DFT results

SiO2 on a Si(001) substrate (model #2), Si dangling bond (backed by three Si, a model of the Pb1 centre) with added H near the interface, in the silicon, 1.1 Å away from interface 2 / r²SCAN (remark: one site in one model; a lower structure may be missing; the same calculation in HSE06 missed its lab check) / energy required to remove the H atom to a free neutral atom at fixed defect charge 0: 3.32 eV / binding energy referenced to a single H atom in vacuum (p-type limit with E_F at the Si VBM, positive for exothermic binding): 3.32 eV / binding energy referenced to a single H atom in vacuum (Fermi level midway between the Si VBM and CBM, positive for exothermic binding): 3.32 eV / H binding energy with respect to the isolated atom, Fermi energy at the conduction-band edge of Si (positive if binding is favourable): 3.32 eV
defect complex of N_O and H near the interface of amorphous HfO2 on amorphous In2O3, at a depth of 0.6 Å in amorphous In2O3 from interface 1 / HISS (remark: one site in one model; includes a wider rearrangement of the stack; the passivant doesn't stay bonded at the defect; not checked against measurements) / energy required to remove the H atom to a free neutral atom at fixed defect charge +3: 3.45 eV
La on Si's site with added H near the interface of nitrided SiO2 on the polar faces of 4H-SiC, 4H-SiC (0001) Si-face/SiO2 after nitridation, interface 1, 2.9 Å into the 4H-SiC / HSE (remark: one site in one model; not checked against measurements) / energy required to remove the H atom to a free neutral atom at fixed defect charge +1: 2.53 eV / energy required to remove the H atom to a free neutral atom at fixed defect charge 0: 2.14 eV / energy required to remove the H atom to a free neutral atom at fixed defect charge -1: 0.74 eV / binding energy of H relative to the gas-phase atom (Fermi energy at the valence-band maximum of 4H-SiC, positive if favourable): 2.00 eV / H binding energy E_b (free-atom reference, positive if bound, E_F at 4H-SiC midgap): 1.60 eV / hydrogen binding energy referenced to the isolated atom in the n-type limit (Fermi energy at the CBM of 4H-SiC, positive if favorable): 0.74 eV
defect complex of C_O and H near the interface of amorphous Al2O3 on amorphous InGaZnO4, at a depth of 6.3 Å in amorphous InGaZnO4 from interface 2 / r²SCAN (remark: one site in one model; includes a wider rearrangement of the stack; an unsure charge correction; the passivant doesn't stay bonded at the defect; not checked against measurements) / energy required to remove the H atom to a free neutral atom at fixed defect charge +4: 0.47 eV
a Ga vacancy with added H near the interface of amorphous HfO2 on amorphous InGaZnO4, 1.0 Å into the amorphous InGaZnO4 from interface 1 / HISS (remark: one site in one model; includes a wider rearrangement of the stack; an unsure charge correction; not checked against measurements) / energy required to remove the H atom to a free neutral atom at fixed defect charge +3: 4.93 eV / energy required to remove the H atom to a free neutral atom at fixed defect charge +2: 4.59 eV
O vacancy with added H near the amorphous HfO2/amorphous SiO2 interface (model 2), at a depth of 0.3 Å in amorphous HfO2 from interface 1 / HSE (remark: one site in one model; a lower structure may be missing; not checked against measurements) / energy required to remove the H atom to a free atom, with the Fermi level at midgap of amorphous HfO2: 2.37 eV
W on Ga's site with added H near the interface of amorphous SiO2 on β-Ga2O3(-201), 2.6 Å into the β-Ga2O3 from interface 1 / HSE (remark: one site in one model; includes a wider rearrangement of the stack; not checked against measurements) / energy required to remove the H atom to a free neutral atom at fixed defect charge 0: 1.98 eV / binding energy (positive if bound) relative to a free H atom (Fermi level at the CBM of β-Ga2O3): 1.98 eV